DFT results

r2SCAN gives AgAu₂TeSe₃Cl (Cm) a mean distance from the Cl site to its 2 nearest neighbours of 2.641 Å.